Formula  Space group  System  Functional  Remark  Isotropic part of the ¹⁷O hyperfine tensor [MHz]  Electron–nuclear dipolar coupling constant T for ¹⁷O (A∥ = A_iso + 2T) [MHz]  Oxygen-17 quadrupole coupling constant (QCC) [MHz]  Local spin population from Voronoi analysis [electrons]
monoclinic HfO2  P21/c  Sr on Hf's site, charge -1, spin 1/2, about C1 symmetry, nucleus: O with 2 Hf at 2.02 to 2.09 Å, 1 O at 2.09 Å and 1 Sr at 2.38 Å, with the most spin  DD-PBE0 on HSE06 geometries  this charge is never the stable one  -50.6  -90.4  -9.11  0.555